Simulation summary

Crystal & Symmetry & Method & Result \\
\hline
TlSc₃O₆ & No. 206 & r²SCAN & volumetric mass density 5.72 g/cc; signed distance to the hull of all other phases (positive above) 45 meV per atom; energy of cohesion 6.16 eV per atom \\
(10-12) Ta₄SiC₃ surface & No. 194 & r²SCAN & work function 3.84 eV \\
(1 1 1) W₂C surface & No. 58 & r²SCAN & surface energy per unit area 2.78 J/m2 \\
TeSe2 & P-3m1 & rev-vdW-DF2 & formation energy per atom -0.02 eV per atom \\
Sc₈Ti₁₃C₁₉ & No. 143 & r²SCAN & volumetric mass density 4.28 g/cc; energy of cohesion 6.71 eV per atom; D(EF) 0.261 per eV per atom \\
(1 1 0) Ta₂Os₄IrGeB₂ surface & No. 127 & r²SCAN & surface energy per unit area 2.60 J/m2 \\
ScMoO₂ & No. 15 & r²SCAN+U & shear modulus 64 GPa; Young's modulus of elasticity 167 GPa \\
Hf₃SbN₂ & No. 194 & r²SCAN & formation energy per atom -1.28 eV per atom \\
Cs2MgSiTe4 & I-42m & r²SCAN+rVV10 & magnetization M 0.00 μB/atom \\
Rb₂Hf₆N₉ & No. 148 & r²SCAN & volumetric mass density 8.69 g/cc; energy of cohesion 6.42 eV per atom; D(EF) 0.338 per eV per atom \\
Sr₂BiO₄ & No. 55 & r²SCAN+rVV10 & shear modulus 49 GPa; Young's modulus of elasticity 127 GPa \\
Ga₂SiO₅ & No. 62 & HSE & formation energy per atom -2.30 eV per atom \\